Computed values

Formula & Space group & System & Functional & Remark & a_iso(⁷³Ge) [MHz] & b(⁷³Ge) (hyperfine tensor with A∥ = a + 2b) [MHz] \\
\hline
diamond-cubic Ge & Fd-3m & Pt on Ge's site, at the measured lattice, charge +1, spin 1/2, about C3v symmetry, nucleus: Ge with 4 Ge at 2.45 Å, 8.05 Å from the atom with the most spin, mean of 3 alike & DD-PBE0 on HSE06 geometries & sensitive to the k-mesh; rough, as it's sensitive to the k-mesh; the isotropic part lacks core polarization & -7.69 & -0.26 \\